First-principles data

r2SCAN gives an O atom (bonded to 4 Zn; 3.06 Å from the defect) at an O vacancy holding one H (charge -1; as H on metal; the missing O was bonded to 2 In and 2 Zn; nearest metals Zn at 1.8 Å, In at 2.3 Å, In at 2.4 Å, Zn at 2.7 Å and Zn at 3.6 Å) in amorphous oxide of In and Zn in the atomic ratio 1:5 (remark: not checked against measurements; a learned potential made the glass; it may ionize in a larger cell; metals trap two of the electrons, and in HSE06 such forms are almost never as stable as charge +1; without the cell's charged background, about 0.2 eV higher per unit of positive charge; with the core hole its sign may differ) an O 1s binding energy shift in the initial-state approximation, relative to the O mean in the pristine film of 0.10 eV and a ΔEB(O 1s, initial state) with respect to the same site in the defect-free cell of 0.07 eV.

r2SCAN gives an O atom (bonded to 3 In and 1 Ga; 3.64 Å from the defect) at an O vacancy (charge +2; the missing O was bonded to 3 In; nearest metals In at 2.2 Å, In at 2.3 Å, In at 2.4 Å, Ga at 3.6 Å and Ga at 3.8 Å) in amorphous oxide of In and Ga in the atomic ratio 3:1 (remark: not checked against measurements; a learned potential made the glass; includes a lasting rearrangement of the glass; without the cell's charged background, about 0.2 eV higher per unit of positive charge; with the core hole its sign may differ) an O 1s binding energy shift in the initial-state approximation, relative to the O mean in the pristine film of 0.16 eV and a ΔEB(O 1s, initial state) with respect to the same site in the defect-free cell of -0.06 eV.

r2SCAN predicts that an O atom (bonded to 3 In and 1 Ga; to 2 In and 1 Ga without the defect; 2.58 Å from the defect) at interstitial H (charge -1; as H on metal; nearest metals Ga at 1.8 Å, In at 2.0 Å, In at 2.1 Å, Ga at 3.0 Å and Ga at 3.6 Å) in amorphous oxide of In and Ga in the atomic ratio 1:2 (remark: not checked against measurements; a learned potential made the glass; usually not the lowest form at this charge; without the cell's charged background, about 0.2 eV higher per unit of positive charge; with the core hole its sign may differ) has an O 1s binding energy shift in the initial-state approximation, relative to the O mean in the pristine film of 0.45 eV and a ΔEB(O 1s, initial state) with respect to the same site in the defect-free cell of 0.21 eV.

r2SCAN gives an O atom (bonded to 2 Ga and 1 Zn; 3.69 Å from the defect) at interstitial H (charge -1; as H on metal; nearest metals Zn at 1.6 Å, Ga at 1.8 Å, Ga at 2.4 Å, Ga at 2.8 Å and Ga at 2.9 Å) in amorphous mixed oxide of indium, gallium and zinc in the atomic proportions 1:4:1 (remark: not checked against measurements; a learned potential made the glass; usually not the lowest form at this charge; includes a lasting rearrangement of the glass; without the cell's charged background, about 0.2 eV higher per unit of positive charge; with the core hole its sign may differ) an O 1s binding energy shift in the initial-state approximation, relative to the O mean in the pristine film of -0.37 eV and a ΔEB(O 1s, initial state) with respect to the same site in the defect-free cell of -0.21 eV.

r2SCAN gives an O atom (bonded to 1 In and 1 Ga; to 2 In and 1 Ga without the defect; 1.67 Å from the defect) at interstitial H (charge -1; as a hydroxyl; nearest metals Ga at 2.3 Å, Zn at 2.4 Å, In at 3.0 Å, Ga at 3.1 Å and In at 3.1 Å) in amorphous mixed oxide of indium, gallium and zinc in the atomic proportions 1:1:2 (remark: not checked against measurements; a learned potential made the glass; it may ionize in a larger cell; metals trap two of the electrons, and in HSE06 such forms are almost never as stable as charge +1; without the cell's charged background, about 0.2 eV higher per unit of positive charge; with the core hole its sign may differ) an O 1s binding energy shift in the initial-state approximation, relative to the O mean in the pristine film of -0.57 eV and a ΔEB(O 1s, initial state) with respect to the same site in the defect-free cell of -0.63 eV.

r2SCAN predicts that an O atom (bonded to 3 In and 1 Ga; 2.92 Å from the defect) at two interstitial H from a split H2 (charge 0; as one H on metal and a hydroxyl; the metals nearest to either H are In at 1.7 Å, Zn at 2.5 Å, Ga at 2.6 Å, In at 2.6 Å and Ga at 3.0 Å) in amorphous mixed oxide of indium, gallium and zinc in the atomic proportions 2:1:1 (remark: not checked against measurements; a learned potential made the glass; the structure isn't a minimum in HSE06; with the core hole its sign may differ) has an O 1s binding energy shift in the initial-state approximation, relative to the O mean in the pristine film of 0.00 eV and a ΔEB(O 1s, initial state) with respect to the same site in the defect-free cell of -0.22 eV.

r2SCAN predicts that an O atom (bonded to 1 In, 1 Ga and 2 Zn; 2.78 Å from the defect) at an O vacancy holding two H (charge +2; as one H on metal and a hydroxyl; the missing O was bonded to 2 In, 1 Ga and 1 Zn; nearest metals In at 2.2 Å, Zn at 2.2 Å, In at 2.3 Å, Ga at 2.3 Å and In at 3.4 Å) in amorphous mixed oxide of indium, gallium and zinc in the atomic proportions 5:1:3 (remark: not checked against measurements; a learned potential made the glass; without the cell's charged background, about 0.2 eV higher per unit of positive charge; with the core hole its sign may differ) has an O 1s binding energy shift in the initial-state approximation, relative to the O mean in the pristine film of 0.21 eV and a ΔEB(O 1s, initial state) with respect to the same site in the defect-free cell of 0.28 eV.

r2SCAN gives an O atom (neighbours Ga at 1.80 Å (which has 4 O), Ga at 1.86 Å (4 O), Zn at 2.05 Å (5 O); 3.01 Å from the defect) at an O vacancy (charge 0; the missing O was bonded to 1 In and 2 Ga; nearest metals Ga at 1.8 Å, In at 1.8 Å, Ga at 2.8 Å, Ga at 3.3 Å and Zn at 3.3 Å) in amorphous mixed oxide of indium, gallium and zinc in the atomic proportions 1:3:2 (remark: not checked against measurements; a learned potential made the glass; with the core hole its sign may differ) an O 1s binding energy shift in the initial-state approximation, relative to the O mean in the pristine film of -0.77 eV and a ΔEB(O 1s, initial state) with respect to the same site in the defect-free cell of -0.92 eV.

r2SCAN predicts that an O atom (bonded to 3 In; 3.10 Å from the defect) at an O vacancy holding one H (charge +1; as H on metal; the missing O was bonded to 1 In, 1 Ga and 1 Zn; nearest metals Ga at 1.7 Å, In at 2.3 Å, Zn at 2.4 Å, In at 3.3 Å and Zn at 3.3 Å) in amorphous In-Ga-Zn oxide (In:Ga:Zn = 2:1:2) (remark: not checked against measurements; a learned potential made the glass; without the cell's charged background, about 0.2 eV higher per unit of positive charge; with the core hole its sign may differ) has an O 1s binding energy shift in the initial-state approximation, relative to the O mean in the pristine film of 0.15 eV and a ΔEB(O 1s, initial state) with respect to the same site in the defect-free cell of 0.48 eV.

r2SCAN predicts that an O atom (bonded to 4 Zn; 3.04 Å from the defect) at an O vacancy holding one H (charge -1; as H on metal; the missing O was bonded to 1 In and 2 Zn; nearest metals Zn at 1.7 Å, Zn at 1.9 Å, In at 2.1 Å, Zn at 3.3 Å and Zn at 3.5 Å) in amorphous oxide of In and Zn in the atomic ratio 1:1 (remark: not checked against measurements; a learned potential made the glass; it may ionize in a larger cell; metals trap two of the electrons, and in HSE06 such forms are almost never as stable as charge +1; without the cell's charged background, about 0.2 eV higher per unit of positive charge; with the core hole its sign may differ) has an O 1s binding energy shift in the initial-state approximation, relative to the O mean in the pristine film of 0.04 eV and a ΔEB(O 1s, initial state) with respect to the same site in the defect-free cell of -0.02 eV.

r2SCAN gives an O atom (bonded to 1 In and 2 Ga; 3.51 Å from the defect) at an O vacancy (charge +2; the missing O was bonded to 3 In; nearest metals In at 2.2 Å, In at 2.3 Å, In at 2.5 Å, In at 3.4 Å and In at 3.4 Å) in amorphous oxide of In and Ga in the atomic ratio 2:1 (remark: not checked against measurements; a learned potential made the glass; without the cell's charged background, about 0.2 eV higher per unit of positive charge; with the core hole its sign may differ) an O 1s binding energy shift in the initial-state approximation, relative to the O mean in the pristine film of -0.14 eV and a ΔEB(O 1s, initial state) with respect to the same site in the defect-free cell of 0.14 eV.

r2SCAN gives an O atom (bonded to 2 Ga; 2.71 Å from the defect) at an O vacancy (charge 0; the missing O was bonded to 3 Ga; nearest metals Ga at 1.4 Å, Ga at 1.6 Å, Ga at 2.0 Å, Ga at 2.8 Å and Zn at 3.1 Å) in amorphous Ga-Zn oxide (Ga:Zn = 5:1) (remark: not checked against measurements; a learned potential made the glass; with the core hole its sign may differ) an O 1s binding energy shift in the initial-state approximation, relative to the O mean in the pristine film of -0.92 eV and a ΔEB(O 1s, initial state) with respect to the same site in the defect-free cell of 0.05 eV.